DFT results

compound  space group  method  me* [m₀]
AlYCO  P63mc  revTPSS  0.46